With HSE06 ΔSCF on r2SCAN+rVV10 geometries, we obtain for a Si atom (in C4H13N2Si; bonded to H and 2 N, and to O of the surface) of the adsorbed product of the step O-H* + SiH(NMe2)3 → O-SiH(NMe2)2* + HNMe2 on chlorinated α-Al2O3(0001) (5.1 terminal Cl/nm², 5.1 bridging OH/nm²) (adsorbed at an areal density of 0.73/nm²) (remark: its lab check passed, but had no case like this; the product may have lower forms) a binding energy Eb of the silicon 2p3/2 level with respect to the vacuum level of the surface without adsorbates (calibrated to one measured line) of 108.78 eV. With r2SCAN ΔSCF on r2SCAN+rVV10 geometries, we obtain for a Si atom (bonded to 2 H and 2 N, and to N of the surface) of intact adsorbed SiH2(NHtBu)2 on bare cubic TaN(100), distorted (coverage 0.65 per nm²) (remark: its lab check passed, but had no case like this; the thin slab distorts; the surface is metastable, as it has a lower form; the slab is probably too thin, so it may be 0.4 eV off) a Si 2p3/2 BE (vs. EF, one-point calibration to experiment) of 102.42 eV. With r2SCAN ΔSCF on r2SCAN+rVV10 geometries, we obtain for a Si atom (bonded to 4 Br, and to N of the surface) of intact adsorbed SiBr4 on bare TiN(100) (coverage 0.86 per nm²) (remark: its lab check passed, but had no case like this; partly dissociated, with a bond stretched by over 18%; at best metastable, as a reacted form is lower) a Si 2p3/2 BE (vs. EF, one-point calibration to experiment) of 100.83 eV. With r2SCAN ΔSCF on r2SCAN+rVV10 geometries, we obtain for a surface Si atom (bonded to 3 Si, and to N of the adsorbate; 1.4 Å below the adsorbate-free surface's top heavy atom) beside reacted ZrCp(NMe2)3 (split into C9H17FN2Zr (with F from the slab, on F) and C2H6N (on Si)) on Si(100)-(2×1), with one F on each dimer atom (coverage 0.85 per nm²) (remark: its lab check passed, but had no case like this; other products may be lower; less sure, as electrons probably drifted into a level that the hole pulls down) a binding energy Eb of the silicon 2p3/2 level with respect to the vacuum level of the surface without adsorbates (calibrated to one measured line) of 106.04 eV, a Si 2p3/2 CLS relative to the substrate component of 0.50 eV and a final-state term of ΔEB(Si 2p3/2) relative to the substrate peak of 0.37 eV. Calculations on a Si atom (in SiH; bonded to H, and to 4 Ta of the surface) of reacted SiH2Cl2 (split into SiH (on Ta), H (on Ta) and 2 × Cl (on Ta)) on uncovered (110) face of tantalum (adsorbed at an areal density of 0.81/nm²) with r2SCAN ΔSCF on r2SCAN+rVV10 geometries (remark: its lab check passed, but had no case like this; other products may be lower) yield a Si 2p3/2 BE (vs. EF, one-point calibration to experiment) of 98.12 eV. Calculations on a surface Si atom (bonded to 4 O, and to N of the adsorbate; 1.2 Å below the adsorbate-free surface's top heavy atom) beside intact adsorbed Hf(NEt2)4 on a-SiO2 with F coverage of 4.1 nm⁻² (adsorbed at an areal density of 0.69/nm²) with PBEsol ΔSCF on r2SCAN+rVV10 geometries (remark: its lab check passed, but had no case like this; one small patch, and a learned potential made the glass; the surface is metastable, as it has a lower form) yield a binding energy Eb of the silicon 2p3/2 level with respect to the vacuum level of the surface without adsorbates (calibrated to one measured line) of 108.76 eV and a Si 2p3/2 CLS relative to the substrate component of -0.49 eV. With r2SCAN ΔSCF on r2SCAN+rVV10 geometries, we obtain for a Si atom (in Cl5Si2; bonded to 3 Cl and Si) of reacted Si2Cl6 (split into Cl5Si2 (on O) and Cl (on Zn)) on hydroxylated wurtzite ZnO(0001), with 5.6 bridging OH per nm² (coverage 0.92 per nm²) (remark: its lab check passed, but had no case like this; the slab has an unscreened polarization field; the slab's own field lowers the top's lines by roughly 0.2 eV against the substrate's; other products may be lower) a binding energy Eb of the silicon 2p3/2 level with respect to the vacuum level of the surface without adsorbates (calibrated to one measured line) of 106.51 eV. With r2SCAN ΔSCF on r2SCAN+rVV10 geometries, we obtain for a surface Si atom (bonded to 3 Co and 3 Si, and to B of the adsorbate; level with the adsorbate-free surface's top heavy atom) beside intact adsorbed BH3 on adsorbate-free (111) surface of CoSi2 with Si/Co/Si as its top three atomic layers (adsorbed at an areal density of 0.91/nm²) (remark: its lab check passed, but had no case like this) a Si 2p3/2 BE (vs. EF, one-point calibration to experiment) of 98.54 eV, a Si 2p3/2 CLS relative to the substrate component of -0.84 eV, an initial-state component of the Si 2p3/2 binding energy shift with respect to the substrate line of -0.74 eV and a final-state term of ΔEB(Si 2p3/2) relative to the substrate peak of -0.10 eV.